Simulation summary

formula  symmetry  system  method  volume per atom [A^3/atom]
orthorhombic SrZr3CS5  Pnma, orthorhombic  -  r2SCAN  20.8
rhombohedral Ti3Mn6Al2Ge2 (titanium manganese aluminum germanide)  R-3m, rhombohedral  -  PBEsol  12.4
tetragonal Zn2GeS4  I-4, tetragonal  -  r2SCAN  20.7
P2Te3  P2/m  no spin  r2SCAN+rVV10  28.0
CoRhGe  Pnma  -  r2SCAN  13.0
orthorhombic ammonium copper trifluoride  Fdd2, orthorhombic  -  r2SCAN+rVV10  8.6
tetragonal tungsten oxytrichloride  P-421m, tetragonal  -  r2SCAN+U+rVV10  22.2
LaAgRuO4  P21/c  -  r2SCAN  13.6